r2SCAN+DMFT at 600 K with a fixed double counting gives orthorhombic Al₃FeHf₂ (#53) (double counting: fixed, kelvin: 600) a magnetic-ion share of the DMFT DOS at the gap edge where that share is smaller (0 if gapless or if a wide band sets the gap) of 0.00 %.

r2SCAN+rVV10 predicts that the (111) surface of Cs4ON10 (C2) (remark: perhaps lowered by a distortion) has a surface energy per unit area of 0.3 J/m2.

r2SCAN gives Mn2NiCu5 (P4/mmm) a maximum magnetic moment on an individual atom of 3.79 Bohr magnetons, a saturation magnetization of 0.00 T, a magnitude of the spin polarization at the Fermi level of 0.00 % and an energy advantage of parallel spin alignment over the best alternative arrangement of -27 meV per magnetic atom.

r2SCAN+rVV10 predicts that ZnIn2P2Te (Imm2) has a crystallographic density Dx of 5.11 g/cm^3, an energy above the lowest-energy combination of other phases of 5 meV/atom and an atomization energy per atom of 3.17 eV atom⁻¹.

r2SCAN+rVV10 gives orthorhombic CdCo₂NbP₃ (#38) a formation enthalpy of -0.4 eV atom⁻¹.

r2SCAN+U gives orthorhombic Ca₂MoNiO₆ (#36) a crystallographic density Dx of 3.54 g/cm^3 and an energy above the lowest-energy combination of other phases of 174 meV/atom.

HSE06 gives orthorhombic FeGa₂O₁₂Ru₃ (#35) a calculated band gap Eg of 0.5 eV.

r2SCAN+rVV10 gives monoclinic O₅RuV (#15) a calculated direct gap Eg^dir of 0.58 eV.

r2SCAN+rVV10 predicts that tetragonal indium monotelluride has a magnetization M of 0.0 μB per atom.

r2SCAN predicts that CoNi3Si4 (Pm) has a shear modulus G of 92 GPa and an elastic modulus of 237 GPa.

r2SCANh gives rhombohedral FeLiS₂ (#160) a maximum magnetic moment on an individual atom of 3.63 Bohr magnetons, a saturation magnetization of 0.00 T and an energy advantage of parallel spin alignment over the best alternative arrangement of -183 meV per magnetic atom.

r2SCAN+rVV10 gives tetragonal CuIn₂NaTe₄ (#82) a volume per atom of 33 A^3/atom.

r2SCAN predicts that the (211) surface of Cs2SbBr6 (Fm-3m) has a surface energy per unit area of 0.1 J/m2.

HSE06 predicts that ZnMnSe2 (Pmn21) has a calculated direct gap Eg^dir of 2.52 eV, a crystallographic density Dx of 4.72 g/cm^3 and an energy above the lowest-energy combination of other phases of 10 meV/atom. As measured, Zn0.5Mn0.5Se (alloy, wurtzite, P63mc) has a density of 4.7869 g/cm³ (X-ray density, X-ray diffraction).

the RPA on formation and cohesion (on r2SCAN's orbitals) predicts that orthorhombic Mg₃MoN₄ (#31) has a formation energy E_f at the RPA level of -0.86 eV atom⁻¹ and a cohesive energy E_coh from ACFDT-RPA of 4.55 eV atom⁻¹.

r2SCAN gives trigonal GaMoN₅Zr₂ (#143) a formation enthalpy of -1.1 eV atom⁻¹.